DFT results

crystal	space group	theory	remark	heat of formation [eV atom⁻¹]	measured
Ba2Ca2SiGeTe8	Pm	HSE06 hybrid DFT	-	-1.11	-
NiS	Fm-3m	DFT (PBEsol)	doubtful	-0.32	NiS (α): formation enthalpy -82 kJ/mol